Computed values

When Al$_{2}$GaInSc$_{2}$N$_{6}$ (space group Amm2, no. 38) is calculated with DFT (r2SCAN) (remark: doubtful: it includes the strain energy of another functional's geometry), the enthalpy of mixing ΔH$_{mix}$ from the I4mm end members ScInAlN$_{3}$ and ScGaAlN$_{3}$ is 16.83 meV atom⁻¹.